First-principles data

ordered Sn<sub>0.5</sub>Ge<sub>0.5</sub>O<sub>2</sub> [F222, #22] by revTPSS => E<sub>mix</sub> (ref. SnO<sub>2</sub> and GeO<sub>2</sub>, both I41/amd) 44.71 meV/atom